At the LAK on r2SCAN geometries level, an O atom (bonded to 2 In and 1 Ga at 1.85 to 2.14 Å) (the higher in coupling of 2 such) in a-InGaZnO$_{4}$ (cooling rate 270 K/ps) (quenched, defect-free, sample ID 5) (remark: such values missed their lab check; a learned potential made the glass) shows a ¹⁷O quadrupolar coupling constant C_Q of 4.94 MHz.